| formula | symmetry | system | method | remark | calculated smallest direct gap [eV] |
|---|---|---|---|---|---|
| K2SeOF4 | Cmcm, #63 | - | PBE0@PBE | - | 7.674 |
| Zn2SeS | P-4m2 | +1% biaxial strain in the (001) plane | GW (G0W0@PBE) | - | 2.631 |
| Cd2Zn4S3Te3 | Cm, #8 | - | r²SCAN | - | 1.007 |
| Cd2TeSe | P-4m2, #115 | -3.6% (110) biaxial strain, out-of-plane dimension fixed | PBEsol+D3(BJ) | - | 0.417 |
| Ba2TiSnO6 | P4/mmm | - | HSE | - | 3.433 |
| Cs2HgCl4 | P21, #4 | ε_biax = -0.8% in the (010) plane | PBEsol+D3(BJ) | doubtful: it relaxed to a cell whose proportions differ from the given one's by over 8% | 2.862 |
| WMoTe4 | - | two-dimensional crystal | GGA-PBE | - | 1.064 |
| Mg2TiGeO6 | R3, #146 | ε_biax = -2% in the (0001) plane | GGA-PBE | - | 3.522 |